## titanium silicide TiSi (#62), fluorine interstitial migration, at the highest-energy saddle point for 3D diffusion, F coordinated by 1 Si and 2 Ti
r2SCAN meta-GGA results
Bader charge on F: -1.00 e
QTAIM atomic basin volume of F: 9.0 Å^3

## Si0.5Ge0.5(100)-(2×1), with one H on each dimer atom, F atom (bonded to Si of the surface; F-surface Si 1.65 Å) of reacted ClF3 (split into Cl (on Si) and 3 × F (on Si)), coverage 0.82 per nm²
r2SCAN on r2SCAN+rVV10 geometries results
remark: one random arrangement of the alloy; other products may be lower
initial-state Bader charge of F (no core hole): -0.90 e
net Bader charge of the core-ionized fluorine atom, core-hole charge included: -0.12 e
screening electrons gained by the adsorbate with the core hole (Bader count, which overstates charge transfer): 0.17

## amorphous Al2O3 surface with OH at an areal density of 7.2 nm⁻², F atom (bonded to Ta, and to Al of the surface) of intact adsorbed TaF5, at a coverage of 0.90/nm²
r2SCAN on r2SCAN+rVV10 geometries results
remark: one small patch, and a learned potential made the glass; the surface is metastable, as it has a lower form; a bond of the surface opens
initial-state Bader charge of F (no core hole): -0.80 e
net Bader charge of the core-ionized fluorine atom, core-hole charge included: -0.03 e
screening electrons gained by the adsorbate with the core hole (Bader count, which overstates charge transfer): 0.16

## uncovered (0001) face of ruthenium, F atom (bonded to C; one of 3 alike) of intact adsorbed CF3COOH, at a coverage of 0.99/nm²
r2SCAN on r2SCAN+rVV10 geometries results
initial-state Bader charge of F (no core hole): -0.68 e
net Bader charge of the core-ionized fluorine atom, core-hole charge included: 0.04 e
screening electrons gained by the adsorbate with the core hole (Bader count, which overstates charge transfer): 0.40
initial-state ΔBE(F 1s) range across like atoms (max − min): 0.11 eV

## bare C54-TiSi2(001), F atom (bonded to C; one of 3 alike) of intact adsorbed CF3COOH, coverage 0.64 per nm²
r2SCAN on r2SCAN+rVV10 geometries results
remark: the thin slab distorts; the surface is metastable, as it has a lower form
initial-state Bader charge of F (no core hole): -0.67 e
net Bader charge of the core-ionized fluorine atom, core-hole charge included: 0.04 e
screening electrons gained by the adsorbate with the core hole (Bader count, which overstates charge transfer): 0.32
initial-state ΔBE(F 1s) range across like atoms (max − min): 0.12 eV

## excess fluorine atom in a-Mo2C, in one cell, at the highest saddle of the easiest endless path, with nearby atoms Mo 2.04, Mo 2.06, Mo 2.24, Mo 2.36, Mo 2.49 Å away
r2SCAN meta-GGA results
remark: a learned potential made the glass
F Bader charge: -0.81 e
approximate V̄_F per atom: 10.4 Å^3
maximum host-atom displacement (Mo atom): 0.71 Å

## hydroxylated (-111) surface of monoclinic HfO2 with 2.3 terminal and 2.3 bridging OH groups per nm², F atom (in F4HMoO; bonded to Mo; one of 2 alike) of the adsorbed product of the step O-MoF5* + H2O → O-MoF4(OH)* + HF (earlier: MoF6 binds at O-H and loses F as HF), at a coverage of 0.76/nm²
r2SCAN on r2SCAN+rVV10 geometries results
remark: the product may have lower forms
initial-state Bader charge of F (no core hole): -0.60 e
net Bader charge of the core-ionized fluorine atom, core-hole charge included: 0.04 e
screening electrons gained by the adsorbate with the core hole (Bader count, which overstates charge transfer): 0.36

## low quartz (SiO2), zirconium–fluorine defect pair (Zr_Si–F_O), charge -1, atom: F with 1 Zr at 1.99 Å and 1 O at 2.54 Å, part of the defect
r2SCAN meta-GGA results
ground-state partial charge on fluorine from Bader analysis: -0.77 e